Calculated properties

a-SiO₂ surface at a coverage of 4.1 OH/nm², band of the Si-O stretch of OH bonded to Si (2 modes per cell) at the reacting site after the step O-H* + Si(nPr)(OMe)3 → O-Si(nPr)(OMe)2* + MeOH, 1.5 nm² cell / PBEsol (remark: not checked against measurements; one small patch, and a learned potential made the glass; another conformer than in r2SCAN+rVV10; the product may have lower forms; less sure, as it couples to atoms that were held; rough, from few k-points) / per-cell infrared absorption intensity summed over x and y in the surface plane: 480 km/mol